Computed values

* Sc2Rh5ZnB2 [P4/mbm]: linear response in r²SCAN λ 0.33